First-principles data

Q: What does DFT (r2SCAN) give for RuPdZnAl (F-43m)?
A: The unscreened Drude plasma energy is 5.71 eV, the lowest bulk plasmon energy is 19.66 eV, the plasmonic quality factor −ε<sub>1</sub>/ε<sub>2</sub> at 633 nm is 0.00, the solar absorptance of an opaque sample is 43 %, the visible transmittance T<sub>vis</sub> at a film thickness of 10 nm is 28 % and the mean ε2 over 800–2500 nm (interband only, no Drude term) is 18.

Q: What does DFT (r2SCAN) give for SrLaRh4 (F-43m)?
A: The unscreened Drude plasma energy is 4.19 eV, the lowest bulk plasmon energy is 9.53 eV, the plasmonic quality factor −ε<sub>1</sub>/ε<sub>2</sub> at 633 nm is 0.71, the solar absorptance of an opaque sample is 36 %, the visible transmittance T<sub>vis</sub> at a film thickness of 10 nm is 31 % and the mean ε2 over 800–2500 nm (interband only, no Drude term) is 50.

Task: estimate the DFT (r2SCAN) result for intermetallic Pd<sub>4</sub>PtBi<sub>2</sub> (C2/m, No. 12).
Answer: unscreened Drude plasma energy 4.29 eV, minimum unscreened plasma energy over polarizations 3.65 eV, plasmonic quality factor −ε<sub>1</sub>/ε<sub>2</sub> at 633 nm 0.26, solar absorptance of an opaque sample 37 %, visible transmittance T<sub>vis</sub> at a film thickness of 10 nm 23 % and spectral extent of optical hyperbolicity 0.00 eV

Task: estimate the DFT (r2SCAN) result for Hf4ZrRh5 (P4/mmm).
Answer: unscreened Drude plasma energy 5.27 eV, minimum unscreened plasma energy over polarizations 3.05 eV, lowest bulk plasmon energy 12.20 eV, plasmonic quality factor −ε<sub>1</sub>/ε<sub>2</sub> at 633 nm 0.49, solar absorptance of an opaque sample 39 % and visible transmittance T<sub>vis</sub> at a film thickness of 10 nm 47 %

Q: What does DFT (r2SCAN) give for LaPd3Se4 (Pm-3n)?
A: The unscreened Drude plasma energy is 2.43 eV, the lowest bulk plasmon energy is 15.83 eV, the solar absorptance of an opaque sample is 61 %, the visible transmittance T<sub>vis</sub> at a film thickness of 10 nm is 35 % and the mean ε2 over 800–2500 nm (interband only, no Drude term) is 8.8.

Task: estimate the DFT (r2SCAN) result for intermetallic YZrGa<sub>3</sub> (Cmcm, No. 63).
Answer: unscreened Drude plasma energy 3.34 eV, minimum unscreened plasma energy over polarizations 1.96 eV, lowest bulk plasmon energy 14.57 eV, solar absorptance of an opaque sample 49 %, visible transmittance T<sub>vis</sub> at a film thickness of 10 nm 30 % and spectral extent of optical hyperbolicity 0.00 eV

Task: estimate the DFT (r2SCAN) result for Ac4Mg3Cd (P4/mmm).
Answer: unscreened Drude plasma energy 3.29 eV, minimum unscreened plasma energy over polarizations 3.13 eV, lowest bulk plasmon energy 9.96 eV, plasmonic quality factor −ε<sub>1</sub>/ε<sub>2</sub> at 633 nm 0.33, solar absorptance of an opaque sample 38 % and visible transmittance T<sub>vis</sub> at a film thickness of 10 nm 21 %

Task: estimate the DFT (r2SCAN) result for Sc2PdAu (Fm-3m).
Answer: unscreened Drude plasma energy 6.21 eV, lowest bulk plasmon energy 11.72 eV, plasmonic quality factor −ε<sub>1</sub>/ε<sub>2</sub> at 633 nm 0.87, solar absorptance of an opaque sample 38 %, visible transmittance T<sub>vis</sub> at a film thickness of 10 nm 65 % and mean ε2 over 800–2500 nm (interband only, no Drude term) 7.6